Simulation summary

Task: estimate the r²SCAN+rVV10 with HSE06 band edges result for a rhombohedral AgScO₂(0001)/orthorhombic PdF₄(110) heterostructure.
Answer: barrier height for holes going from the film to the substrate 1.61 eV and barrier height for electrons going from the substrate to the film 2.18 eV

Task: estimate the r²SCAN+rVV10 with HSE06 band edges result for a cubic CaO(100)/cubic YPtSb(100) heterostructure.
Answer: barrier height for holes going from the film to the substrate -2.49 eV and barrier height for electrons going from the substrate to the film 2.18 eV

Q: What does r²SCAN+rVV10 with HSE06 band edges give for Pnma Ni2Si(001) on Pnma SrCaSn(100) (remark: this method failed a lab check: a barrier's change between two metals on one substrate)?
A: The n-type Schottky barrier is 0.211 eV and the p-type Schottky barrier is 0.408 eV.

Task: estimate the r²SCAN result for a (010) slab of Ca₃Hg [Pnma].
Answer: specific surface energy 0.55 J m⁻²

Q: What does r²SCAN+rVV10 give for Sb(0001) deposited on ZrO₂(001) (baddeleyite structure)?
A: The interfacial distance is 2.33 angstrom.

Task: estimate the r²SCAN+rVV10 result for Fd-3m C(100) on Fm-3m CsH(100).
Answer: ideal work of separation 0.354 J m⁻² and closest atomic contact across the interface 3.30 angstrom

Task: estimate the r²SCAN+rVV10 result for Ia-3 Pr2O3(100) on Fm-3m NaF(100).
Answer: ideal work of separation 1.13 J m⁻², closest atomic contact across the interface 2.13 angstrom and interface dipole potential step ΔV -1.38 eV

Task: estimate the HSE06 + SOC result for the junction between InₓGa₁₋ₓP (x = 0.625) and In₀.₈₇₅Al₀.₁₂₅As₀.₁₂₅P₀.₈₇₅ on a (110) AlP₀.₄₃₇₅Sb₀.₅₆₂₅ substrate.
Answer: barrier height for electrons going from the first layer to the second layer 0.131 eV, barrier height for holes going from the first layer to the second layer 0.0742 eV, calculated band gap E_g of the first layer 1.30 eV and calculated band gap E_g of the second layer 1.50 eV

Q: What does r²SCAN+rVV10 give for SrFI on GaSe?
A: The E_bind is 9.94 meV Å⁻², the interlayer distance is 3.73 angstrom and the potential step due to the interface dipole is -0.0423 eV.

Task: estimate the r²SCAN+rVV10 result for bilayer PbBi2Te2S2 (remark: this method failed a lab check: work of separation).
Answer: W_sep 0.295 J m⁻²

Task: estimate the r²SCAN with HSE06 band edges result for an Al₃Mn/a-ZrO₂ gate stack (remark: a learned potential made the glass; doubtful).
Answer: p-type Schottky barrier 4.23 eV

Q: What does r²SCAN+rVV10 with HSE06 band edges give for cubic LuPd(110) deposited on cubic CaF₂(111) (remark: this method failed a lab check: a barrier's change between two metals on one substrate)?
A: The n-type Schottky barrier is 2.18 eV and the p-type Schottky barrier is 7.32 eV.

Q: What does r²SCAN+rVV10 give for P6/mmm TaB2(10-12) on P-4m2 InGaSb2(001) [zincblende (100)]?
A: The closest atomic contact across the interface is 2.28 angstrom and the interface dipole potential step ΔV is 0.0626 eV.

Q: What does r²SCAN+rVV10 give for orthorhombic GdAlO₃(100) on a cubic K₂Se(110) substrate, coincidence cell 3?
A: The ideal work of separation is 0.982 J m⁻², the closest atomic contact across the interface is 2.50 angstrom and the interface dipole potential step ΔV is 1.83 eV.

Q: What does r²SCAN with HSE06 band edges give for a NiSi₂ contact on CdS(101̄0) (remark: this method failed a lab check: a barrier's change between two contacts on one III–V crystal; this method failed a lab check: a barrier's change between two nitrides or other such compounds on Si or Ge)?
A: The n-type Schottky barrier is 0.419 eV and the p-type Schottky barrier is 1.74 eV.

Q: What does HSE06 + SOC give for Zn0.625Cd0.375S0.5625Se0.4375/Al0.3125Ga0.6875As0.6875P0.3125 on GaAs(110) (remark: this method failed a lab check: barrier for electrons)?
A: The barrier height for electrons going from the first layer to the second layer is 0.575 eV.